DFT results

Crystal & Symmetry & Case & Functional & Remark & Result \\
\hline
GaO (gallium(II) oxide) & Immm, #71 & substitutional cadmium on the gallium site, on 1 of 18 sublattice sites & OFR2 & - & calculated width of the largest electronic gap close to EF 1.649 eV; calculated energy gap between occupied and unoccupied states 0.000 eV \\
Zn7Al & Fm-3m & Si substituting for Al, 1 in 4 & DFT (PBEsol) & doubtful & substitution energy 0.5 eV \\
Ge2Si3C2 & Cm, #8 & neutral carbon vacancy defect (site 2 of 4), vs. pure elements, 42 atoms/cell & DFT-LDA & doubtful: it includes the strain energy of another functional's geometry & energy of formation -0.4 eV \\
Mn3Ga2Al(010) surface & Cmmm, #65 & 11.4 Å thick film & DFT-LDA & - & workfunction 4.4 eV \\
Hf3S3Se2Te & - & sheet & hybrid DFT (HSE06) & - & a-axis lattice constant 3.730 Å; cell parameter along the b axis 19.34 Å; geometric thickness (center to center of the outermost atoms) 3.432 Å \\
AlB2As3(100) surface & I-4m2, #119 & 5.3 Å thick film & DFT (PBEsol) & - & workfunction 4.9 eV \\
SrSiO3 (strontium metasilicate) & P-1, #2 & substitutional potassium on the strontium site (site 3 of 3), on 1 of 6 sublattice sites & DFT (r2SCAN) & - & cell spin magnetic moment 1 μB; largest local magnetic moment (spin contribution) 0.244 μB \\
CaCuF5 & C2/c, #15 & - & DFT (PBEsol) & not the ground state & density of states within about 0.4 eV of the Fermi energy 0.297 states/eV per atom; spin polarization near EF 52.39 %; largest local magnetic moment (spin contribution) 0.630 μB \\
BeCu2I4(101) surface & I-42m, #121 & 5.3 Å thick film & SevenNet-0 (machine-learned potential) & - & surface formation energy 0.1 J/m^2 \\
SrMg4Pd2 & P42/mnm, #136 & substitutional gold on the palladium site, on 1 of 8 sublattice sites & DFT-LDA & - & density of states within about 0.4 eV of the Fermi energy 0.424 states/eV per atom \\
Ti4VIr3 & I4/mmm, #139 & - & hybrid DFT (HSE06) & - & calculated band gap 0.0 eV \\
Pb3S2Te(010) surface & C2/c, #15 & 19.5 Å thick film & MACE-MPA-0 (machine-learned potential) & - & surface formation energy 0.2 J/m^2 \\
TaIr & Pmma & Cd substituting for Ir (site 2 of 2), 1 in 12 & hybrid DFT (HSE06) & - & substitution energy 2.7 eV \\
Y4MnRe5Ni2Si8 & I-42m & - & hybrid DFT (HSE06) & doubtful: the cell isn't fully relaxed & calculated band gap 0.0 eV \\
Ca3STe2(11-20) surface & P-3m1, #164 & 6.4 Å thick film & SCAN+rVV10 & doubtful: it includes the strain energy of another functional's geometry & surface formation energy 0.9 J/m^2 \\
La2YRhPd2Sn3 & Amm2, #38 & - & DFT (r2SCAN) & - & density of states within about 0.2 eV of the Fermi energy 0.410 states/eV per atom \\
SrAu11Cu & P-1, #2 & neutral gold vacancy defect (next to 8 Au and 2 Cu), vs. pure elements, 26 atoms/cell & DFT (PBEsol) & - & energy of formation 1.0 eV \\
FrAgF5 & C2/m, #12 & - & hybrid DFT (HSE06) & doubtful: the k-points may have missed a band edge, or a crossing of bands & density of states within about 0.4 eV of the Fermi energy 0.042 states/eV per atom \\
SrHN(100) surface & I4mm, #107 & 9.4 Å thick film & hybrid DFT (HSE06) & - & surface formation energy 0.8 J/m^2 \\
Li2TlAsS4(100) surface & I-42m, #121 & 9.9 Å thick film & HSE12+SOC & - & calculated minimum direct band gap 3.191 eV \\
ScPtIn2 & C2/m, #12 & neutral oxygen interstitial, calculated in a cell of 32 atoms & HISS & - & density of states within about 0.4 eV of the Fermi energy 0.343 states/eV per atom \\
Hf3O & P6322, #182 & - & DFT (r2SCAN) & - & D_calc 13.48 g/cm³; mean distance to the closest neighbouring atom 2.238 Å; a-axis lattice constant 5.555 Å; unit-cell edge length c 5.083 Å; mean separation ⟨d⟩ between hafnium and its 2 closest neighbors 2.238 Å \\
Mg2Hf2Ti & I4/mmm, #139 & neutral hydrogen interstitial, calculated in a cell of 25 atoms & hybrid DFT (HSE06) & - & density of states within about 0.4 eV of the Fermi energy 0.495 states/eV per atom \\
BaSrAu4 & Immm & - & PET-OMat-S (machine-learned potential) & - & formation energy per atom -0.7 eV per atom \\